According to r2SCAN, the (321) face of Be1 Nb6 Sn1 [Pm-3, cubic] has a vacuum work function of 4.01 eV.
At the r2SCAN level, the (21-30) surface of D019 Fe3Sn [P63/mmc] shows a vacuum work function of 4.27 eV.
According to r2SCAN, the (211) face of B1 Ru3 Ta1 [Pm-3m, cubic] has a vacuum work function of 4.50 eV.
At the r2SCAN level, the (10-13) face of Co1 Si1 Y1 [P6_3/mmc, hexagonal] shows a vacuum work function of 3.60 eV.